Calculated properties

| compound | symmetry | case | theory | remark | result |
|---|---|---|---|---|---|
| 4H-SiC | P63mc | C on Si's site next to interstitial C, in its lowest form at each charge | r²SCAN | the spin is unsure; not checked against measurements | (1+/0) thermodynamic transition level above the valence band edge 1.21 eV; pressure coefficient of the (+1/0) charge transition level with respect to the valence band edge 4 meV/GPa; pressure coefficient of the (+1/0) transition level relative to the conduction band, as depth below the CBM -1 meV/GPa |
| bare Ag(111) | - | ordered monolayer of the sulfonic acid C12H26O3S (R-SO3H → RSO3* + ½ H2, R = dodecyl), 3.97 molecules per nm², 2 per cell | optB88-vdW on rev-vdW-DF2 geometries | not checked against measurements | ΔE_rxn per molecule (vs uncoated surface + gas, negative if favourable) -2.27 eV |
| adsorbate-free MgO(100) | - | ordered monolayer of the alcohol C12H26O (R-OH → RO* + H*, R = dodecyl, H* on a surface anion), areal density 4.55 nm⁻², 2-molecule supercell | BEEF-vdW on rev-vdW-DF2 geometries | not checked against measurements; protons moved, so the layer isn't quite the equation's product | ΔE_rxn per molecule (vs uncoated surface + gas, negative if favourable) -1.31 eV |
| W on Ga's site with added F near the interface of amorphous SiO2 on amorphous InGaZnO4 (model 2) | - | 6.8 Å into the amorphous InGaZnO4 from interface 1 | r²SCAN | one site in one model; includes a wider rearrangement of the stack; a lower state of another sort isn't counted; not checked against measurements | binding energy of F relative to interstitial F at 7.0 Å into the amorphous InGaZnO4, positive for bound, E_F at the a-InGaZnO4 VBM 0.66 eV |
| O interstitial near the amorphous La2O3/amorphous SiO2 interface | - | at a depth of 3.3 Å in amorphous La2O3 from interface 1, bonded to 3 La + 1 O for q = 0 and to 4 La for q = -2 | HSE | one site in one model; the defect moves or rebonds away from this site; not converged with the cell's size; this method missed its lab check | (0/-2) charge transition level above the VBM of amorphous La2O3 1.76 eV; E_c − E(0/-2), amorphous La2O3 2.96 eV; (0/-2) charge transition level above the VBM of amorphous SiO2 3.87 eV; E_c − E(0/-2), amorphous SiO2 3.60 eV |
| Mo(CH3)F5···Ga(CH3)2F product complex formed by gas-phase ligand exchange between MoF6 and Ga(CH3)3 | - | singlet spin state | ωB97M-V//ωB97X-D3(BJ) | not checked against measurements | ΔH(298 K) relative to separated reactants -124.4 kJ/mol |
| aqueous conversion of [Pt(C6H5N3)(OH)4(H2O)] (octahedral, singlet, ligand bound by 1 ring N, protonated at ring N) to [Pt(C6H4N3)(OH)3(H2O)2] (octahedral, singlet, ligand bound by 1 ring N) | - | balanced by liquid water; ligand, in any protonation state: benzotriazole | r²SCAN-D4/SMD//B3LYP-D4 with no outer waters | not checked against measurements | standard Gibbs energy change (ΔG°, 25 °C) 5.9 kJ/mol |
| Pt on Si's site with added H near the interface of SiO2 on Si0.75Ge0.25(001) strained to Si | - | 3.4 Å from interface 1 on the Si0.75Ge0.25 side | HISS | one site in one model; not checked against measurements | final-minus-initial energy of the passivation reaction, exchanging atoms with molecular H2, at E_F = E_v + E_g/2 of Si0.75Ge0.25 -0.25 eV |
| O vacancy with added N near the amorphous HfO2/amorphous SiO2 interface | - | 2.7 Å from interface 1 on the amorphous HfO2 side | TASK | one site in one model; a metastable level in HSE06; the same calculation in HSE06 missed its lab check | (+1/0) charge transition level above the VBM of amorphous HfO2 1.35 eV; (0/-1) charge transition level above the VBM of amorphous HfO2 1.53 eV |
| reaction dmap* → CH3N(CH3)CH2C(CH3)O* + H* on Ni-terminated δ-Ni2Si(100) (axes b < a < c) precovered with 15.3 Si per nm² | - | 1.05 nm² cell, dmap: 1-dimethylamino-2-propoxide | RPBE//rev-vdW-DF2 | not checked against measurements; the surface itself rearranges | Δ_rE for separately adsorbed species 0.39 eV |
| TiO2(101) (anatase, clean surface) | - | surface Ti atom (bonded to 5 O, and to C of the adsorbate; 0.4 Å below the adsorbate-free surface's top heavy atom; one of 2 alike) beside the adsorbed product of the step AlMe2* → AlMe* + Me* (earlier: AlMe3 monomer dissociates at its bond to Me), adsorbed at a surface density of 0.86 × 10¹⁴ per cm² | r²SCAN+rVV10 | the product may have lower forms | shortest Ti–O bond length 1.82 angstrom; length of the longest titanium–oxygen bond 2.26 angstrom; r(Ti_surf–C_ads) 2.07 angstrom |
| antiparallel vdW heterojunction of 1L CdCl2 on 1L SnSe2 during interlayer slip from AbC-AcB to AbC-BaC | - | stacking order: bottom → top, anions: uppercase, in-plane lattices: strained to match | DFT-LDA | not checked against measurements | in-plane lattice parameter a 3.763 angstrom; change in the electrostatic potential discontinuity, top-side minus bottom-side vacuum -7.3 mV; switchable out-of-plane polarization P_2D (half the absolute change in dipole per area) 0.032 pC/m; sliding barrier per cell (AbC AcB start) 13.98 meV per unit cell; energy barrier per unit area for interlayer sliding away from AbC AcB stacking 1.140 meV/Å²; sliding barrier per cell (AbC BaC start) 12.14 meV per unit cell |
| amorphous In-Ga oxide (In:Ga = 1:2) | - | O atom (bonded to 2 In and 1 Ga; 2.18 Å from the defect) at an O vacancy with one H 4.3 Å away (charge +1; as H on metal; the missing O was bonded to 1 In and 2 Ga; the metals nearest to the vacant site are Ga at 1.9 Å, In at 2.0 Å, Ga at 2.3 Å, In at 2.9 Å and Ga at 3.5 Å) | r²SCAN | such values missed their lab check; a learned potential made the glass | ¹⁷O NMR quadrupolar coupling parameter C_Q 5.46 MHz; η_Q 0.55 |
| adsorbate-free Co(0001) | - | C atom (bonded to 2 H, C and Al; C-C 1.53 Å, C-Al 1.98 Å) of intact adsorbed AlEt3, adsorbed at a surface density of 1.19 × 10¹⁴ per cm² | PBEsol ΔSCF on r²SCAN+rVV10 geometries | its lab check passed, but had no case like this; partly dissociated, with a bond stretched by over 18%; at best metastable, as a reacted form is lower | C 1s BE (vs. E_F, one-point calibration to experiment) 283.46 eV |
| hydroxylated β-Ga2O3(010), with 5.8 terminal OH and 5.8 bridging OH per nm² | - | surface Ga atom (bonded to 4 O, and to O of the adsorbate; 1.9 Å below the adsorbate-free surface's top heavy atom) beside the adsorbed product of the step OH* + MeSO3H → O3SMe* + H2O, coverage 0.73 per nm² | PBEsol ΔSCF on r²SCAN+rVV10 geometries | its lab check passed, but had no case like this; its calibration, in a metal, may not carry over; the product may have lower forms | Ga 2p3/2 core ionization energy (relative to the vacuum level of the surface with no adsorbate, calibrated using one experimental peak) 1122.73 eV |
| a-GaZnO (Ga:Zn = 2:1) | - | Ga atom (bonded to 4 O; 3.28 Å from the defect) at interstitial H (charge +1; as a hydroxyl; nearest metals Ga at 2.4 Å, Zn at 2.4 Å, Ga at 2.6 Å, Ga at 3.1 Å and Ga at 3.3 Å) | LAK on r²SCAN geometries | such values missed their lab check; a learned potential made the glass | NQCC C_Q for Ga-71 -8.7 MHz |
| amorphous InGaZnO4 with 6.9 OH per nm² | - | band of the Ga-F stretch of F bonded to Ga and W (mixed with the W-O stretch of OH bonded to Ga and W; one mode per cell) at the reacting site before the step O-WF5* + H2O → O-WF4(OH)* + HF (earlier: WF6 binds at O-H and loses F as HF), 1.2 nm² cell | r²SCAN+rVV10 | such values missed their lab check in r2SCAN+rVV10; one small patch, and a learned potential made the glass | harm. freq. 467 1/cm; harmonic frequency of the deuterated isotopologue (D replacing H) 468 1/cm |
| Si | Fd-3m | ordered S-for-Si substitution (1 per 16 Si sites), charge-neutral Si15S cell with R3m symmetry, under [111] uniaxial tensile stress, remaining stresses zero | r²SCAN | the cell distorts with no load, and only one orientation of that was followed; a metastable form, as the cell has a lower one with no load | lateral strain in the [1-10] direction at 1% elongation -0.2 %; lateral strain in the [1-10] direction at 2.5% elongation -0.5 %; lateral strain in the [1-10] direction at 5% elongation -0.9 %; lateral strain in the [1-10] direction at 7.5% elongation -1.3 %; lateral strain in the [1-10] direction at 10% elongation -1.6 %; lateral strain in the [1-10] direction at 12.5% elongation -1.8 % |
| c-BN | - | complex of substitutional Be on the B site and substitutional Si on the B site, net charge 0 e | r²SCAN | such values missed their lab check, which had only other elements | initial-state B 1s core-level binding-energy shift relative to the perfect crystal, averaged over 2 atoms 2.8 Å from the defect center -0.20 eV; initial-state B 1s core-level binding-energy shift relative to the perfect crystal, averaged over 2 atoms 3.3 Å from the defect center -0.25 eV; initial-state B 1s core-level binding-energy shift relative to the perfect crystal, averaged over 2 atoms 3.4 Å from the defect center -0.27 eV; initial-state B 1s core-level binding energy shift relative to the pristine crystal for an atom 3.5 Å from the defect center 0.36 eV; initial-state B 1s core-level binding energy shift relative to the pristine crystal for an atom 3.8 Å from the defect center -0.33 eV |
| bare AlN(10-10) | - | ordered monolayer of the carboxylic acid C8H8O2 (R-COOH → RCOO* + H*, R = benzyl, H* on a surface anion) | optB88-vdW on rev-vdW-DF2 geometries | this kind of calculation missed its lab check | grafting density σ with minimum energy per molecule (σ = 2.59, 3.24 or 4.32) 3.24 molecules/nm² |
| w-Al0.67Sc0.33N(0001) capacitor (Pt(111) electrodes, shorted, V = 0) | - | 8 cation planes thick, ordered alloy with zigzag chains of the rarer cation, fcc Pt strained to fit the film, abrupt single-domain model, polarized from bottom to top, with one added N atom in the layer of cation plane 6 from the bottom, one per 55 Å², neutral cell | spin-polarized r²SCAN+rVV10 on geometries relaxed without spin | not checked against measurements | E_f of the added N vs. N2 at 0 K (uncorrected) 2.94 eV |
| bilayer of a-Al2O3 on top of a-InGaZn4O7 | - | In atom (bonded to 6 O at 2.15 to 2.41 Å; bonded to the added O; 0.6 Å into the amorphous InGaZn4O7 from the interface) at interstitial O (charge 0; 2.5 Å into the amorphous InGaZn4O7 from the interface) in a stack | PBEsol ΔSCF on HSE06 geometries | atoms' shifts narrowly missed their lab check; one small model of the interface; includes a wider rearrangement of the stack; atoms move off their sites | defect-induced shift in the In 3d binding energy of the same atom -0.08 eV; initial-state term of ΔE_B(In 3d) relative to the same atom in the defect-free model -0.10 eV; final-state (screening) contribution to the In 3d binding energy shift relative to the same atom in the defect-free structure 0.02 eV |
| gas-phase protolysis SiH3N(CH3)2 + CH3CH(CH3)OH → SiH2(N(CH3)2)(OCH(CH3)2) + H2 | - | - | ωB97X-D3(BJ) | - | molar reaction entropy Δ_rS at T = 298 K and p = 1 bar -65.4 J/(mol K); reaction zero-point energy change ΔE_ZPE -15.6 kJ/mol |
| thermal atomic layer deposition of tungsten on tungsten (110) by alternating exposures to first W((CH3)3CN)2(N(CH3)2)2 and then B2H6 | - | doses: 10 Pa for 2 s then 100 Pa for 10 s, with 5 s purges | a mean-field microkinetic model on rev-vdW-DF2 (worse than guessing on published processes) | this model missed its lab check; the model has no sink for the precursor's carbon, so any that stays limits growth; no growth of W, with solid B favoured; that may be false, as this functional puts deposition too far uphill | net areal density of W atoms added per cycle at 200 °C 0.00 atoms/nm²; net areal density of W atoms added per cycle at 300 °C 0.00 atoms/nm²; net areal density of W atoms added per cycle at 400 °C 0.00 atoms/nm² |